DFT results

Formula  Space group  Case  Theory  Remark  Average electron effective mass [m₀]
Al6NP2As3  Cm  -  DFT-r2SCAN  -  0.24
rhombohedral MoS2  -  ultrathin sheet, N = 4 layers  r²SCAN+D3(BJ)-ATM  -  0.43
Cd4Se2STe  Pm  -  DFT-PBEsol  -  0.06
Cu3BrI2  Imm2  -  DFT-PBE  -  0.15
In3Al3SbP2As3  P31m  -  DFT-PBE  -  0.08
Na2TaNbS6  R3  -  DFT-PBE  -  0.49
WTeO6  P21  -  DFT-PBEsol  -  0.61
Pt4O4SeS3  P3m1  -  rVV10  -  0.56
In3GaSe4  Pm  ultrathin sheet, 1 ML  PBE+D3(BJ)  -  0.18
2H-MoTe2  P63/mmc  -  DFT (LDA)  -  0.49
GaAl2AsSb2  Imm2  -  DFT-PBEsol  doubtful  0.15
Zn6SeSTe4  C222  -  DFT-PBE  -  0.09
Zn2CdHgSe4  P-42m  -  DFT-PBE  doubtful: the gap is so narrow that the bands may be inverted  0.03
Te4Se5  P1  -  DFT-PBE  -  0.14
SnSi3O8  P2  -  PBE+D3  -  0.35
Sn2GeC3N8  Pm  -  LAK  -  0.24
skippenite (Bi2Se2Te)  R-3m  -  r²SCAN+rVV10  -  0.14
FeOCl-type ZrNBr  -  -  DFT (LDA)  doubtful  0.42
Sb6STe8  C2/m  ultrathin sheet, 1 ML  DFT (LDA)  -  0.11
YScAl2O6  R32  -  RPBE  -  3.47
Cs2KScH6  Fm-3m  -  DFT-PBE  -  0.83
YSc7In4N12  I4mm  -  r²SCAN+rVV10  -  0.29
InGaSe2  R3m  ultrathin sheet, 1 ML  PBE+D3(BJ)  -  0.16
W3MoS4TeSe3  Pm  -  r²SCAN+D3(BJ)  doubtful  0.57